DFT results

At the r2SCAN level, Cr₂V₃W₇ (Immm) (biaxial ε_∥ = +1.2%, (100) plane) shows an atomic volume of 14.6 Å³/atom.
At the B3PW91 level, HfK₂O₆Te (Fm3̄m) (+2.4% strain applied along the [001] axis) shows a calculated minimum direct energy gap of 4.332 eV.
At the PBEsol level, NaLaIn2Cl6 (R3) shows a shear modulus (VRH average) of 4.71 GPa, a Hill-averaged Young's modulus of 12.84 GPa, a C11 of 27.24 GPa, a C12 of 19.53 GPa, a C13 of 11.58 GPa and a C33 of 14.42 GPa.
According to PBEsol, Y2Pt2Zn (Immm) has an electrical resistivity at 300 K of 25.3 μΩ cm.
At the r2SCAN level, BiBrCl₅Li₂Rb (P1) shows a static dielectric constant κ of 9.6.
According to HSE06, BaNbNO2 (P4mm) has an atomic volume of 14.7 Å³/atom.
At the LDA level, FeMnNb₂ (Fm3̄m) shows an atomic volume of 13.5 Å³/atom.
According to WC, Ag₄HfMg (Cmmm) has a density of states within about 0.2 eV of the Fermi energy of 0.413 states/eV per atom.
At the r2SCAN level, BaCu₂Pt₃ (P6/mmm) (remark: without LO-TO splitting) shows an ω_max(Γ) of 242 cm^-1.
According to PBEsol, GeSc₂Se (R3̄m) has a density of states within about 0.2 eV of the Fermi energy of 0.247 states/eV per atom, a ⟨v_F⟩ of 5.108 10⁵ m/s, a free-carrier plasma energy averaged over all directions of 2.921 eV, an intraband plasma energy for polarisation parallel to the basal plane of 3.068 eV, a free-carrier plasma energy in the c direction of 2.602 eV and a direction-averaged ρλ of 32.38 10⁻¹⁶ Ω m².
According to r2SCAN, La₃Sb₄Sc₄Y (I4mm) (+5.4% shear, axes [001] and [100]) has a calculated band gap of 0.00 eV.
According to HSE06, Al₄FeTi₃ (P4/mmm) has an E_f of -0.29 eV per atom.
At the vdW-DF3-opt2 level, CaGaTi (P4/nmm) shows a density of states within about 0.2 eV of the Fermi energy of 0.838 states/eV per atom.
According to HSE06, Al₃BN₂P₂ (P4̄m2) (biaxial ε_∥ = +1.6%, (001) plane) (remark: without LO-TO splitting) has an ω_max(Γ) of 730 cm^-1.
At the TM level, Pd2In3 (P-3m1) shows an atomic volume of 19.6 Å³/atom.
According to PBEsol, B₄CoNi₅Sc₂ (Cmmm) has a density of states within about 0.4 eV of the Fermi energy of 0.507 states/eV per atom, a shear modulus (VRH average) of 129.7 GPa, a Hill-averaged Young's modulus of 326.8 GPa, a Γ-point frequency of the computational cell's topmost phonon branch of 703.2 cm^-1, an isotropic Poisson ratio (VRH) of 0.260 and a v_L (polycrystal) of 7.762 km s⁻¹.
According to r2SCAN, As₄GaIn₄N (I4̄) has an atomic volume of 24.2 Å³/atom.
According to PBEsol, O₆Sb₂SnSr (R3) has an atomic volume of 17.0 Å³/atom.
According to LDA, Ag₃Ba₂LiY₂ (I4mm) (-1% strain applied along the [001] axis) has a density of states within about 0.2 eV of the Fermi energy of 0.825 states/eV per atom, an E_strain of 0.345 meV/atom and a uniaxial stress σ (positive in tension) of -0.484 GPa.
At the PBEsol level, MgSe₂TeZn₂ (Imm2) shows a calculated minimum direct energy gap of 1.119 eV.
According to PBEsol, ordered Ba₀.₅Ca₀.₅ZnSi (P3̄m1) (at the lattice parameters of BaCaZn₂Ge₂) has a density of states within about 0.2 eV of the Fermi energy of 0.200 states/eV per atom.
According to r2SCAN+D3(BJ), AuPt₆Sb (Fm3̄m) has a density of states within about 0.2 eV of the Fermi energy of 0.798 states/eV per atom.
According to r2SCAN, As₂CaLaPt₂ (P3̄m1) has a ρ of 9.051 g cm⁻³, a mean distance to the closest neighbouring atom of 2.722 Å, a lattice parameter a of 4.289 Å, a length of lattice vector c of 8.281 Å and a Pt-site bond length averaged over the 3 nearest neighbours of 2.477 Å.
According to PBEsol, Ca₂NiPdZn (Imm2) (biaxial ε_∥ = -1.5%, (001) plane) has a lowest optical phonon frequency at Γ (imaginary shown as negative) of 105.1 cm^-1.
At the r2SCAN level, ZrPtNiZn (I-4m2) shows a lowest optical phonon frequency at Γ (imaginary shown as negative) of 94.04 cm^-1.
According to MACE-MPA-0 (machine-learned potential), AlNiPdTi (F4̄3m) has a shear modulus (VRH average) of 27.61 GPa, a Hill-averaged Young's modulus of 77.86 GPa, a C11 of 149.6 GPa, a C12 of 141.4 GPa, a C44 of 73.63 GPa and an isotropic Poisson ratio (VRH) of 0.410.
According to r2SCAN, BeS₃Zn₂ (R3m) has an E_f of -1.02 eV per atom.
According to r2SCAN, Au₃NbSe₂Te₂ (Cmm2) has a compression modulus of 33 GPa.
According to MN15, KCs2P (Fm-3m) has an atomic volume of 39.4 Å³/atom.
At the MACE-MPA-0 (machine-learned potential) level, O₉SnSr₃Ti₂ (P3̄m1) shows a shear modulus (VRH average) of 95.80 GPa, a Hill-averaged Young's modulus of 239.9 GPa, a C11 of 288.6 GPa, a C12 of 98.64 GPa, a C13 of 98.38 GPa and a C33 of 282.6 GPa.
According to r2SCAN+D3(BJ), CaCl₄Cu₂ (P4̄2m) (remark: without LO-TO splitting) has an ω_max(Γ) of 287 cm^-1.
At the MACE-MPA-0 (machine-learned potential) level, Al2Ga2SiO8 (C2/m) shows an E_f of -2.63 eV per atom.